Computed values

With DFT-r2SCAN, we obtain for YZnGa2 in P4/mmm an in-plane ρλ product of 15.24 10⁻¹⁶ Ω m² and a ρ × λ parallel to the c axis of 13.10 10⁻¹⁶ Ω m².
Calculations on Ti4Ta4Se3S in I4mm with r2SCAN+D3(BJ) yield an atomic volume of 17.8 A^3/atom.
Calculations on CaAuSb in P6$_{3}$mc ([1$\bar{1}$00] axis strained by +2.4%, remaining dimensions unchanged) with DFT-PBEsol yield a min. optical phonon freq. at Γ (imag. as negative) of 49.71 cm-1.
With HSEsol, we obtain for Au$_{2}$Ge$_{2}$BiSb in Pm (-1% uniaxial deformation along [001]) (remark: doubtful: it relaxed to a cell whose proportions differ from the given one's by over 8%) a calculated E$_{gap}$ of 0.00 eV.
With DFT-PBEsol, we obtain for GaB4As3PSb in P1 (-2.4% uniaxial strain along [100]) an atomic volume of 15.3 A^3/atom.
Calculations on Zr3As in Pm-3n with PET-OMat-S (machine-learned potential) (remark: without LO-TO splitting) yield a highest Γ-point phonon frequency of 225 cm-1.
With PET-OMat-S (machine-learned potential), we obtain for BaPtZn$_{2}$Sn in I4mm a single-crystal elastic constant C44 of 17.77 GPa, a Poisson's ratio ν$_{H}$ in the Hill approximation of 0.370, an aggregate compressional wave velocity V$_{P}$ of 3.116 km/s, a polycrystalline shear wave velocity of 1.415 km/s and a Debye temperature from elastic wave velocities of 164.5 K.
Calculations on Si5C3 in R3m (+2% uniaxial strain along [0001], other dimensions held) with DFT-PBEsol yield a min. optical phonon freq. at Γ (imag. as negative) of 85.40 cm-1.